DFT results

When orthorhombic Co4La2Ba2O11 (001) (space group Pmmm) (Co2O3 termination above 2 O, from the bulk band edges) is calculated with HSE06, the electron affinity is 4.15 eV.
When monoclinic SmKP4O12 (010) (space group C2/c) (2 O termination above 2 O) is calculated with r²SCAN, the outer atoms move out from slab middle (O) is 0.03 Å.
We ran HSE06 on C incorporated on the N sublattice complexed with a B-site vacancy (C_N–V_B) in h-BN (space group P6_3/mmc) (remark: C_N–v_B(+2) can rearrange into a lower defect; C_N–v_B can rearrange into a lower defect; shallow levels aren't counted) and found that its highest stable charge is 2 e.
We ran HSE06 on Li incorporated on the Ga sublattice complexed with interstitial H (Li_Ga–H_i) in β-Ga2O3 (remark: the host may rearrange around Li_Ga–H_i(+2)) and found that its binding energy (positive if they attract) (Fermi level at the host's own trapped hole's level) is 0.42 eV.
We ran r²SCAN+rVV10 with HSE06 band edges on a Bi-site vacancy (V_Bi) in rhombohedral Bi2Se3 (in the growth that favours it most) and found that its formation energy with Fermi level at valence band top (charge +2) is 1.12 eV, its formation energy with Fermi level at valence band top (charge +1) is 0.93 eV, its formation energy with Fermi level at valence band top (charge -1) is 1.93 eV and its formation energy with Fermi level at valence band top (charge -3) is 2.33 eV.
We ran HSE06 on monoclinic Sn4CaSr3O12 (010) (space group Pm) (SrCaO2 termination above O, from the bulk band edges) and found that its electron affinity is 1.85 eV.
We ran r²SCAN+rVV10 on orthorhombic SnZrS3 (001) (space group Pnma) (S termination above Sn) and found that its calculated gap at face is 1.13 eV.
When C15 Pt2Ho (110) (a half-occupied layer of Pt termination above HoPt) is calculated with r²SCAN, the work function is 4.08 eV.